Calculated properties

Within PET-OMAD-S (machine-learned potential), a W substitutional on In (W_{In}) in rock salt indium monoarsenide in Fm3̄m (1 out of 16) is found to have a substitutional energy of 1.11 eV.